DFT results

- MgP₃O₉ (space group Cc): r²SCAN shifted to the HSE06 gap refractive index at 589 nm 1.09
- CsAuI₂Cl (space group I4/mmm): r²SCAN+rVV10 shifted to the HSE06 gap refractive index at 589 nm 1.33
- NaMn₅S₈ (space group P1): r²SCAN shifted to the HSE06 gap refractive index at 589 nm (at 49° from c) 2.37, refractive index at 589 nm (at 31° from b) 3.56, refractive index at 589 nm (at 42° from c) 3.77
- C24H22I6S6 (space group P-1): r²SCAN+rVV10 shifted to the HSE06 gap refractive index at 589 nm 1.81